Cu₂PdTi [Pmmn] | r2SCAN | states at the Fermi level per eV per atom of its element (Ti 3d): 1.21 | states at the Fermi level per eV per atom of its element (Pd 4d): 0.16 | states at the Fermi level per eV per atom of its element (Cu 3d): 0.14
YbY2RhPd2Pb3 [Amm2] | r2SCAN | states at the Fermi level per eV per atom of its element (Pb 6p): 0.36
Ca3IrGa2 [Pnma] | r2SCAN | states at the Fermi level per eV per atom of its element (Ca 3d): 0.35 | states at the Fermi level per eV per atom of its element (Ir 5d): 0.50 | states at the Fermi level per eV per atom of its element (Ga 4s): 0.042 | states at the Fermi level per eV per atom of its element (Ga 4p): 0.86
MnLaGe₂ [Cmcm] | r2SCAN | states at the Fermi level per eV per atom of its element (La 5d): 0.43 | states at the Fermi level per eV per atom of its element (La 4f): 0.077 | states at the Fermi level per eV per atom of its element (Mn 3d): 0.37 | states at the Fermi level per eV per atom of its element (Ge 4s): 0.065 | states at the Fermi level per eV per atom of its element (Ge 4p): 0.19